Computed values

AgCuHPS4 in P1
functional: PBEsol
Hill shear modulus: 19.57 GPa
E_Hill: 50.20 GPa
Γ-point frequency of the computational cell's topmost phonon branch: 2323 cm-1
mixing energy relative to Ag2HPS4 and Cu2HPS4 in the P1 structure: 1.469 meV atom⁻¹
Poisson's ratio (Hill): 0.283
isotropic aggregate V_P: 4.061 km/s

Co6BSi2 in P-62m
functional: SevenNet-0 (machine-learned potential)
remark: doubtful: it relaxed to a cell whose proportions differ from the given one's by over 8%
Hill shear modulus: 83.15 GPa
E_Hill: 223.0 GPa
C11: 340.4 GPa
C12: 177.5 GPa
C13: 202.8 GPa
C33: 263.8 GPa

lanthanum rhodium platinum silicide La2RhPt3Si4 in P-4m2
functional: PET-OMAD-S (machine-learned potential)
Hill shear modulus: 50.79 GPa
E_Hill: 136.4 GPa
C11: 203.8 GPa
C12: 108.5 GPa
C13: 117.4 GPa
C33: 212.2 GPa

SiC2N4 in Pn-3m
functional: MACE-MPA-0 (machine-learned potential)
Hill shear modulus: 7.67 GPa
E_Hill: 22.51 GPa
C11: 121.0 GPa
C12: 109.4 GPa
C44: 9.26 GPa
Poisson's ratio (Hill): 0.467

Y3ZnGa3Ge2 in P-62m
functional: PET-OMAD-S (machine-learned potential)
Hill shear modulus: 32.29 GPa
E_Hill: 84.61 GPa
C11: 103.1 GPa
C12: 63.78 GPa
C13: 48.08 GPa
C33: 144.3 GPa

Al2Si2S5O in Cm
functional: Hartree-Fock
Hill shear modulus: 55.27 GPa
E_Hill: 138.0 GPa
Γ-point frequency of the computational cell's topmost phonon branch: 795.0 cm-1
mixing energy relative to AlSiO3 and AlSiS3 in the P-31m structure: 104.4 meV atom⁻¹
Poisson's ratio (Hill): 0.248
isotropic aggregate V_P: 7.939 km/s

zinc-blende BePo in F-43m
functional: PBEsol
Hill shear modulus: 32.94 GPa
E_Hill: 81.46 GPa
C11: 83.03 GPa
C12: 35.77 GPa
C44: 41.15 GPa
Poisson's ratio (Hill): 0.236

Fe-Co-Pd-Ni compound Fe5Co2Pd2Ni in P4/mmm
functional: SevenNet-l3i5 (machine-learned potential)
Hill shear modulus: 55.59 GPa
E_Hill: 147.6 GPa
C11: 221.6 GPa
C12: 36.92 GPa
C13: 156.7 GPa
C33: 308.6 GPa

Al2GaNiPd2Hf3 in Amm2
functional: PET-OMat-S (machine-learned potential)
Hill shear modulus: 60.44 GPa
E_Hill: 157.8 GPa
Poisson's ratio (Hill): 0.305
isotropic aggregate V_P: 4.599 km/s
transverse elastic wave velocity in the polycrystal: 2.435 km/s
Debye temperature from elastic wave velocities: 316.1 K

Fe-Ir-Al-Sn compound Fe12Ir2AlSn in P2/m
functional: MACE-MPA-0 (machine-learned potential)
Hill shear modulus: 64.03 GPa
E_Hill: 171.3 GPa
Γ-point frequency of the computational cell's topmost phonon branch: 347.1 cm-1
mixing energy relative to Fe6IrAl and Fe6IrSn in the R-3m structure: 3.821 meV atom⁻¹
Poisson's ratio (Hill): 0.338
isotropic aggregate V_P: 5.203 km/s

zirconium titanium niobium antimonide ZrTiNbSb in I4/mmm
functional: PET-OMat-S (machine-learned potential)
Hill shear modulus: 45.89 GPa
E_Hill: 121.9 GPa
Γ-point frequency of the computational cell's topmost phonon branch: 219.5 cm-1
mixing energy relative to Ti2NbSb and Zr2NbSb in the P4/mmm structure: 30.26 meV atom⁻¹
Poisson's ratio (Hill): 0.328
isotropic aggregate V_P: 4.926 km/s

rubidium lithium telluride RbLiTe in P4/nmm
functional: PET-OMat-S (machine-learned potential)
Hill shear modulus: 10.53 GPa
E_Hill: 26.34 GPa
C11: 34.27 GPa
C12: 9.10 GPa
C13: 11.29 GPa
C33: 27.14 GPa

Ti2CoNiPt4Al4 in Cm
functional: EAM (force field)
Hill shear modulus: 49.51 GPa
E_Hill: 134.6 GPa
Γ-point frequency of the computational cell's topmost phonon branch: 326.1 cm-1
mixing energy relative to TiCoPt2Al2 and TiNiPt2Al2 in the Amm2 structure: 0.008 meV atom⁻¹
Poisson's ratio (Hill): 0.359
isotropic aggregate V_P: 4.697 km/s

yttrium ruthenium arsenide YRu4As12 in Im-3
functional: SevenNet-l3i5 (machine-learned potential)
Hill shear modulus: 27.86 GPa
E_Hill: 77.23 GPa
C11: 163.8 GPa
C12: 87.54 GPa
C44: 22.54 GPa
Γ-point frequency of the computational cell's topmost phonon branch: 268.3 cm-1

Zr2SiGeO8 in I-4m2
functional: HSE06
Hill shear modulus: 98.59 GPa
E_Hill: 257.5 GPa
C11: 394.1 GPa
C12: 76.52 GPa
C13: 152.1 GPa
C33: 468.3 GPa

ZnAg2SiSe2Te2 in Fmm2
functional: PET-OMAD-S (machine-learned potential)
Hill shear modulus: 15.82 GPa
E_Hill: 43.15 GPa
Γ-point frequency of the computational cell's topmost phonon branch: 364.8 cm-1
Poisson's ratio (Hill): 0.364
isotropic aggregate V_P: 3.604 km/s
transverse elastic wave velocity in the polycrystal: 1.666 km/s

barium palladium tin antimonide BaPd2SnSb in P2_1/m
functional: PET-OMat-S (machine-learned potential)
Hill shear modulus: 22.70 GPa
E_Hill: 61.16 GPa
Poisson's ratio (Hill): 0.347
isotropic aggregate V_P: 3.512 km/s
transverse elastic wave velocity in the polycrystal: 1.700 km/s
Debye temperature from elastic wave velocities: 194.6 K

strontium lanthanum tin oxide Sr2La4Sn3O2 in I4/mmm
functional: PBEsol
Hill shear modulus: 27.62 GPa
E_Hill: 70.83 GPa
C11: 98.81 GPa
C12: 44.00 GPa
C13: 28.99 GPa
C33: 89.06 GPa

In5NP3As in Cm
functional: PBEsol
Hill shear modulus: 32.20 GPa
E_Hill: 83.89 GPa
Poisson's ratio (Hill): 0.302
Vickers hardness predicted by an empirical model: 4.863 GPa
isotropic aggregate V_P: 4.617 km/s
transverse elastic wave velocity in the polycrystal: 2.458 km/s

Y2Se2Te in Immm
functional: HSE12
Hill shear modulus: 23.01 GPa
E_Hill: 58.51 GPa
Poisson's ratio (Hill): 0.272
isotropic aggregate V_P: 3.913 km/s
transverse elastic wave velocity in the polycrystal: 2.192 km/s
Debye temperature from elastic wave velocities: 228.5 K

Ni2Ge3O8 in C2/m
functional: PBEsol
Hill shear modulus: 74.34 GPa
E_Hill: 192.9 GPa
largest on-site spin moment: 1.556 μB
Poisson's ratio (Hill): 0.298
isotropic aggregate V_P: 6.644 km/s
transverse elastic wave velocity in the polycrystal: 3.567 km/s

potassium cadmium tin phosphide K2Cd3SnP4 in Cm
functional: PBEsol
Hill shear modulus: 22.05 GPa
E_Hill: 55.35 GPa
Poisson's ratio (Hill): 0.255
isotropic aggregate V_P: 3.940 km/s
transverse elastic wave velocity in the polycrystal: 2.259 km/s
Debye temperature from elastic wave velocities: 254.5 K

CuIn2AsTe2 in I-4m2
functional: PBEsol
Hill shear modulus: 22.12 GPa
E_Hill: 58.11 GPa
C11: 86.45 GPa
C12: 27.52 GPa
C13: 42.27 GPa
C33: 70.71 GPa

BaHBrCl in Pm
functional: optPBE-vdW
Hill shear modulus: 9.50 GPa
E_Hill: 25.62 GPa
Poisson's ratio (Hill): 0.348
isotropic aggregate V_P: 3.264 km/s
transverse elastic wave velocity in the polycrystal: 1.577 km/s
Debye temperature from elastic wave velocities: 174.7 K